[MACE-MPA-0+D3(BJ) (machine-learned potential)] CaSn3S4 (Pm-3m): enthalpy of formation = -0.98 eV atom⁻¹
[GGA-PBE] Co2NiSi6 (I4/mmm): enthalpy of formation = -0.44 eV atom⁻¹
[PET-OMAD-S (machine-learned potential)] Pb2STe (C2/m): enthalpy of formation = -0.43 eV atom⁻¹
[LDA] CoNiO4 (P2/m) (remark: doubtful: it includes the strain energy of another functional's geometry): enthalpy of formation = -1.11 eV atom⁻¹